First-principles data

## SnTa2O6 (No. 15), Sn-site vacancy (VSn)
r2SCAN with HSE06 band edges results
remark: further charges may be stable
number of unpaired electrons in the -1 charge state: 1
number of unpaired electrons in the -2 charge state: 0.00

## apatite-type Ba5V3O12F, F on the O site (F_O), on the 12i (0.09, 0.35, 0.58) site
r2SCAN with HSE06 band edges results
remark: further charges may be stable
number of unpaired electrons in the +1 charge state: 0.00
number of unpaired electrons in the 0 charge state: 1